Within DFT (PBEsol), the NbOI2 monolayer (NbOI2 structure type) (biaxially strained by +4%, initialized in a polar state and then relaxed) (remark: the same calculation in r2SCAN+rVV10 missed its lab check) is found to have a chain-axis polar displacement of the metal ions of 0.210 Å.